First-principles data

GGA-PBEsol gives Sr$_2$CdGeN (P2$_1$/m, #11) (fixed Sr$_2$ZnGeN cell) a bulk modulus B$_0$ of 66 GPa.